[DFT-r2SCAN] RuSiZr (Pnma): single-crystal elastic constant C44 = 124 GPa, single-crystal elastic constant C55 = 104 GPa, single-crystal elastic constant C66 = 111 GPa
[DFT-r2SCAN] Ge₂MgNiSr (I-4m2): bare Drude plasma energy = 4.12 eV, lowest-energy plasmon = 14.15 eV, total solar absorptance of an opaque surface = 50 %, luminous transmittance of a 10 nm thick film = 26 %, hyperbolic window width = 0.00 eV, interband ε_2 averaged over 800–2500 nm = 17